DFT results

When unstrained GaAs (zincblende, F-43m) is measured, the electron mass is 0.068 m_e (300 K). zinc-blende GaAs (ε$_{biax}$ = -3% in the (001) plane) was studied in GGA-PBEsol, where its CBM effective mass equals 0.03 m₀.